Computed values

[r2SCAN] Mg solute atom in the Σ7 (321)/[-111] symmetric tilt GB in face-centred cubic Rh, Rh substitutional site, 1.4 Å off the boundary plane, 1 solute/0.81 nm² (remark: this method missed its lab check): segregation energy from a substitutional site in bulk Rh (negative if bound) = 0.00 eV